First-principles data

We ran HISS on a Si vacancy near the SiO2/4H-SiC interface on the polar faces (model 3) (5.8 Å from interface 1 toward the 4H-SiC bulk, Si face (0001) of 4H-SiC in contact with SiO2, C-coordinated site, CN = 4) (remark: one site in one model; the same calculation in HSE06 missed its lab check) and found that its ε(-1/-2) − E_VBM, 4H-SiC is 2.93 eV and its ε(-2/-3) − E_VBM, 4H-SiC is 3.33 eV.
We ran TASK on an extra hydrogen atom in an interstitial position near the Al2O3/SiC(0001) boundary (4H polytype) (Al2O3/4H-SiC interface 2 (C face, (000-1)), 5.1 Å into the 4H-SiC, bonded to 1 C and 1 Si for q = +1, to 3 Si for q = -1) (remark: one site in one model; a metastable level in HSE06; the same calculation in HSE06 missed its lab check) and found that its ε(+1/0) − E_VBM, 4H-SiC is 2.08 eV and its ε(0/-1) − E_VBM, 4H-SiC is 0.79 eV.